(010) Sn$_{3}$Ni$_{2}$Ca$_{3}$ surface in Cmcm, nonmagnetic calculation | r2SCAN meta-GGA | vacuum work function: 2.67 eV